DFT results

## YZrSnC (space group P-3m1)
r2SCAN results
formation energy per atom: -0.78 eV atom⁻¹

## CsIrTe2 (space group R-3m)
r2SCAN results
formation energy per atom: -0.62 eV atom⁻¹

## Pd2AuIn4 (space group C2/m)
PBEsol results
formation energy per atom: -0.35 eV atom⁻¹

## zirconium monophosphide (space group Fm-3m)
PBEsol results
formation energy per atom: -1.44 eV atom⁻¹